DFT results

crystal	system	theory	remark	ΔEa vs Ta self-diffusion, vacancy hop (barrier difference − binding) [eV]
Rh_Ta in a-Ru50Ta50	mean value over the sites sampled	RPBE on r2SCAN geometries	the same calculation in r2SCAN missed its lab check; a learned potential made the glass; only 2 sites gave a value; sites were chosen for an easy hop of the host's atom	0.53
Ag_Ta in a-TaB2	mean value over the sites sampled	PBEsol on r2SCAN geometries	not checked against measurements; a learned potential made the glass; some hops end in hardly any well; some hops differ from the host atom's; sites were chosen for an easy hop of the host's atom	-1.99